PBEsol on HSE06 geometries predicts that Zn replacing Al complexed with Ti replacing Al in wurtzite AlN (charge +1, spin 1/2, about Cs symmetry, nucleus: Ti with 4 N at 1.89 to 1.93 Å, part of the defect, 4.95 Å from the atom with the most spin) (remark: not checked against measurements) has a ⁴⁷Ti quadrupolar coupling constant of 11.1 MHz. r²SCAN+rVV10 gives rock salt Zn0.67Mg0.33O with Se on 2.08% of the anion sites (stress-free, one quasi-random Zn32Mg16O47Se cell) an effective CN of Se of 6.0 and a mean Se bond length of 2.342 Å. HSE06 on r²SCAN geometries gives a Ga atom (bonded to 4 O; 3.79 Å from the defect) at an O vacancy (charge +2; the missing O was bonded to 1 In, 1 Ga and 1 Zn; nearest metals Zn at 1.9 Å, In at 2.2 Å, Zn at 2.5 Å, Ga at 3.1 Å and Zn at 3.4 Å) in amorphous InGaZnO4 (cooled at 270 K/ps) (remark: such values missed their lab check; a learned potential made the glass; includes a lasting rearrangement of the glass) a ⁷¹Ga quadrupolar coupling constant C_Q of 14.4 MHz. DFT (r2SCAN) predicts that the 12 non-hydroxyl O atoms (those within 4 Å of the defect) at interstitial H (charge +1; as a hydroxyl; nearest metals In at 2.4 Å, Zn at 2.4 Å, In at 2.7 Å, Zn at 2.7 Å and In at 2.7 Å) in a-InZnO (In:Zn = 1:1) (remark: not checked against measurements; a learned potential made the glass; without the cell's charged background, about 0.2 eV higher per unit of positive charge) has an average O 1s XPS binding-energy shift (initial-state approximation, referenced to the same atoms without the defect) of 0.12 eV. r²SCAN ΔSCF on r²SCAN+rVV10 geometries gives a surface Ti atom (bonded to 9 Ti, and to O, F and C of the adsorbate; level with the adsorbate-free surface's top heavy atom) beside reacted hexafluoroacetylacetone (enol) (split into C5HF4O2 (on Ti), 2 × F (on Ti) and H (on Ti)) on clean Ti(0001) surface (coverage 0.84 per nm²) (remark: its lab check passed, but had no case like this; other products may be lower) a Ti 2p3/2 core-level binding energy relative to EF (calibrated against one experimental peak) of 454.02 eV, a Ti 2p3/2 chemical shift referenced to the substrate's own Ti 2p3/2 line of 0.29 eV, an initial-state Ti 2p3/2 chemical shift referenced to the substrate signal of 0.44 eV and a final-state contribution to the Ti 2p3/2 core-level shift relative to the substrate peak of -0.15 eV. HSE06-D3(BJ)//r²SCAN+rVV10 with a ωB97M-V cluster correction predicts that the etch step (*NH)2(*O)SiF + HF(g) + NH3(g) → (*NH)2SiF2 + *OH + NH3(g) (HF breaking the Si-O back bond, with NH3 as the proton's relay; NH in place of two of the site's O neighbours) on low-cristobalite SiO2(101) carrying 4.9 single silanol (≡Si–OH) sites per nm² (1.63 nm² cell) (remark: r2SCAN+rVV10 missed its lab check on barriers; a better way to the gas may need less; a higher saddle may lie on the way; a proton is already shared or passed in the adsorbed state; the products lie above the transition state; the saddle covers only a later part of the step) has an overall reaction barrier, taken as the greatest climb from any state to a later one on the energy profile including desorption of 1.74 eV. r²SCAN on HSE06 geometries gives Si replacing B complexed with antisite B on the N sublattice in hexagonal BN (at the measured lattice, charge 0, spin 1/2, about Cs symmetry, nucleus: N with 3 B at 1.45 to 1.46 Å, 3.18 Å from the atom with the most spin) a CQ(¹⁴N) of -0.16 MHz and a Voronoi spin population of the atom of 0.017 electrons. HSE06 ΔSCF on r²SCAN+rVV10 geometries predicts that a surface Hf atom (bonded to 6 O and H; 1.4 Å below the adsorbate-free surface's top heavy atom) beside intact adsorbed SiH3(NiPr2) on HfO2(-111) (monoclinic, clean surface) (coverage 0.76 per nm²) (remark: its lab check passed, but had no case like this; at best metastable, as a reacted form is lower; less sure for a transition metal in a compound) has a Hf 4f7/2 chemical shift referenced to the substrate's own Hf 4f7/2 line of 0.01 eV. ωB97M-V//ωB97X-D3(BJ) gives the gas-phase reaction MoH2Cp2 + Si(CH3)(OSiH3)3 → MoH2(CH3)Cp + Si(OSiH3)3(cyclo[CHCHCHCHCH]) (second reactant: a molecular model of a methyl; surface modeled: a low-k organosilicate) (remark: not checked against measurements) an enthalpy change of the reaction at 298 K of 301.3 kJ mol⁻¹, a reaction Gibbs free energy (T = 100 °C, p = 1 bar) of 285.9 kJ mol⁻¹, a reaction Gibbs free energy (T = 200 °C, p = 1 bar) of 281.7 kJ mol⁻¹, a reaction Gibbs free energy (T = 300 °C, p = 1 bar) of 277.3 kJ mol⁻¹ and a reaction Gibbs free energy (T = 400 °C, p = 1 bar) of 272.8 kJ mol⁻¹. LAK ΔSCF on r²SCAN geometries gives a Ga atom (with a share of the trapped electrons; neighbours O at 1.89, 1.89 and 1.91 Å; nearest metal Ga at 2.41 Å; 1.41 Å from the defect) at an O vacancy (charge 0; the missing O was bonded to 3 Ga and 1 Zn; nearest metals Ga at 1.4 Å, Ga at 1.8 Å, Zn at 2.6 Å, Ga at 2.8 Å and Ga at 3.5 Å) in a-GaZnO (Ga:Zn = 5:1) (remark: not checked against measurements; a learned potential made the glass; includes a lasting rearrangement of the glass) a Ga 2p binding energy relative to the average for gallium in the defect-free film of -0.63 eV. LAK on r²SCAN geometries gives a Ga atom (bonded to 5 O; 3.52 Å from the defect) at an O vacancy holding one H (charge -1; as H on metal; the missing O was bonded to 2 In and 2 Ga; nearest metals Ga at 1.9 Å, In at 2.1 Å, In at 2.2 Å, Ga at 2.3 Å and Ga at 3.6 Å) in a-InGaO (In:Ga = 1:1) (remark: such values missed their lab check; a learned potential made the glass; metals trap two of the electrons, and in HSE06 such forms are almost never as stable as charge +1) a ⁷¹Ga quadrupolar coupling constant C_Q of -16.6 MHz. r²SCAN on HSE06 geometries gives Si on Zr's site next to Si on Zr's site in monoclinic ZrO2 (space group P21/c) (charge +1, spin 1/2, about C1 symmetry, nucleus: O with 1 Si at 1.65 Å and 2 Zr at 2.18 to 2.72 Å, 2.13 Å from the atom with the most spin) a CQ(¹⁷O) of 5.07 MHz and a Voronoi spin population of the atom of 0.348 electrons. LAK on r²SCAN+rVV10 geometries predicts that 2H-MoS2 (P63/mmc) substitutionally doped with bromine to 7.7×10²⁰ cm⁻³ (2.08% of the sulfur sites) (bulk layered crystal, periodic array of neutral dopants, at the undoped r2SCAN+rVV10 lattice, site symmetry 3m, no spin-orbit coupling) (remark: not checked against measurements; another form is close in energy, and other methods may prefer it) has an EC,K − E_CBM (undoped host) of 0.039 eV and a change in the K-point conduction valley energy measured from the band edge due to doping of 0.090 eV. DFT (r2SCAN) predicts that F-43m InSb containing 4.5×10²⁰ cm⁻³ of Sn_Sb defects (3.12% of Sb sites) (periodic array of neutral dopants, at the undoped r2SCAN+rVV10 lattice, no spin-orbit coupling) (remark: not checked against measurements) has a zone-folding-corrected Fermi velocity ratio vF(doped)/vF(undoped band) of 1.01, a band-unfolding weight on the Fermi surface of 90 %, a fraction of the band's weight on tin at the Fermi surface of 5.5 % and a contribution of the replaced host atom to the band at the Fermi surface before doping of 2.5 %. DFT (r2SCAN) predicts that P replacing Ge complexed with N replacing O in alpha-quartz GeO2 (charge 0, C1 symmetry, atom: the defect's P, with 1 N and 3 O as neighbours) has an Einstein frequency along the stiffest axis (all other atoms fixed) of 781 cm⁻¹, an Einstein wavenumber along the intermediate principal axis (all other atoms fixed) of 671 cm⁻¹ and a lowest principal Einstein frequency of the atom with the rest of the lattice held fixed of 631 cm⁻¹. HSE06 on r²SCAN geometries predicts that the 102 O atoms in a-InGaZnO (In:Ga:Zn = 1:4:1) (defect-free, quenched sample 6) (remark: such values missed their lab check; a learned potential made the glass) has a mean absolute C_Q(¹⁷O) (all sites) of 5.05 MHz, a mean absolute ¹⁷O C_Q of the 86 OM3 sites (M = metal) of 5.36 MHz and a mean absolute ¹⁷O C_Q of the 14 OM4 sites (M = metal) of 3.06 MHz.